With LDA, we obtain for HfMn2Cu2Zn in Imm2 (remark: doubtful: it includes the strain energy of another functional's geometry) a mixing energy relative to HfCu4Zn and HfMn4Zn in the F-43m structure of 127.0 meV per atom.